Calculated properties

PET-OMAD-S (machine-learned potential) predicts that a freestanding sheet of tungsten ditelluride (WTe2) (remark: without LO-TO splitting) has a highest phonon wavenumber at q = 0 (without LO–TO splitting) of 244 1/cm. PBEsol+D3(BJ) predicts that RbO4Cl [F-43m] (at the lattice parameters of CsO4Cl) (remark: without LO-TO splitting) has a highest phonon wavenumber at q = 0 (without LO–TO splitting) of 1031 1/cm. PBEsol gives VRuSi [F-43m] (at the lattice parameters of VNiSi) (remark: without LO-TO splitting) a highest phonon wavenumber at q = 0 (without LO–TO splitting) of 378 1/cm. PBE gives Sc2InN3 [Immm] (remark: without LO-TO splitting) a highest phonon wavenumber at q = 0 (without LO–TO splitting) of 532 1/cm. PBE gives KZn2 [Fd-3m] (remark: without LO-TO splitting) a highest phonon wavenumber at q = 0 (without LO–TO splitting) of 137 1/cm. SevenNet-0 (machine-learned potential) gives C15 ZrFe2 [Fd-3m] (remark: without LO-TO splitting) a highest phonon wavenumber at q = 0 (without LO–TO splitting) of 295 1/cm. r2SCAN predicts that CsCl-type LaMg (remark: without LO-TO splitting) has a highest phonon wavenumber at q = 0 (without LO–TO splitting) of 201 1/cm. PET-OMat-S (machine-learned potential) predicts that Fe6PtPd [P4/mmm] (remark: without LO-TO splitting) has a highest phonon wavenumber at q = 0 (without LO–TO splitting) of 268 1/cm.